DFT results

At the r2SCAN+rVV10 level, Sn2Mo3O8 (space group Cm) shows a formation energy of -1.89 eV atom⁻¹. According to r2SCAN, Cs2H17 (space group P3) has a formation energy of -0.03 eV atom⁻¹. At the r2SCAN level, Mg2Ir (space group I4/mmm) shows a formation energy of -0.35 eV atom⁻¹. At the r2SCAN level, KHg4F5 (space group I4/mmm) shows a formation energy of -1.55 eV atom⁻¹. At the PBE level, IrAl3 (space group P63/mmc) shows a formation energy of -0.65 eV atom⁻¹. At the r2SCAN+U level, CoTiSb2O6 (space group I-42d) shows a formation energy of -1.94 eV atom⁻¹. According to r2SCANh, beta-CuGaO2 has a formation energy of -1.38 eV atom⁻¹. According to r2SCAN, cryolite-type K3YF6 (space group P21/c) has a formation energy of -3.58 eV atom⁻¹. At the r2SCAN level, RbNa2ScF6 (space group P31c) shows a formation energy of -3.49 eV atom⁻¹. At the r2SCAN level, K2TiSiO5 (space group P1) shows a formation energy of -2.80 eV atom⁻¹. According to r2SCAN+rVV10, MgIn2F4 (space group I4/mmm) has a formation energy of -2.62 eV atom⁻¹. At the r2SCAN+rVV10 level, ordered HfI0.5Br1.5 (space group Pmn21) shows a formation energy of -1.19 eV atom⁻¹. According to r2SCAN+rVV10, K2Cd3Cl8 (space group R-3m) has a formation energy of -1.70 eV atom⁻¹. At the r2SCAN level, Na3Nb3O6(BO3)2 (space group Cc) shows a formation energy of -2.69 eV atom⁻¹. At the r2SCANh level, Li3Ba2NbN4 (space group C2/c) shows a formation energy of -0.99 eV atom⁻¹. According to r2SCAN, Cs2CaNiF6 (space group Fm-3m) has a formation energy of -3.16 eV atom⁻¹. At the r2SCAN level, LaNi4Cu (space group P-6m2) shows a formation energy of -0.22 eV atom⁻¹. When LaNi4Cu (P6/mmm) is measured, the formation enthalpy is -143.1 kJ/mol (298 K). According to r2SCAN+U, Ca2FeO3 (space group C2/m) has a formation energy of -2.63 eV atom⁻¹. At the r2SCAN+rVV10 level, CdCN2 (space group P-6m2) shows a formation energy of 0.05 eV atom⁻¹. At the r2SCAN level, K2CuBN2 (space group I4/mmm) shows a formation energy of -0.46 eV atom⁻¹. According to PBE, Rb4MnSe3 (space group Cc) has a formation energy of -0.88 eV atom⁻¹. According to PBE, K2TeO3 (space group P-3) has a formation energy of -1.50 eV atom⁻¹. According to r2SCAN, Tm2PtGe6 (space group Amm2) has a formation energy of -0.54 eV atom⁻¹. According to r2SCAN+rVV10, Tl2CdSnSe4 (space group Cmcm) has a formation energy of -0.56 eV atom⁻¹. According to PBE, CsLuBr4 (space group I41/a) has a formation energy of -1.80 eV atom⁻¹. According to r2SCAN+D4, IrI3 (space group C2/m) has a formation energy of -0.20 eV atom⁻¹. At the HSEsol level, Ag2SiSe3 (space group Cc) shows a formation energy of -0.36 eV atom⁻¹. At the r2SCAN level, TaWO5I (space group Cm) shows a formation energy of -2.26 eV atom⁻¹. According to HSE06, Y3AgGeS7 (space group P63) has a formation energy of -1.56 eV atom⁻¹. At the r2SCAN+U level, NaAgCuFeO4 (space group P3m1) shows a formation energy of -1.18 eV atom⁻¹. According to r2SCAN, MnNiAs (space group R3m) has a formation energy of -0.37 eV atom⁻¹. According to r2SCAN, KCuH2 (space group I-42d) has a formation energy of -0.15 eV atom⁻¹.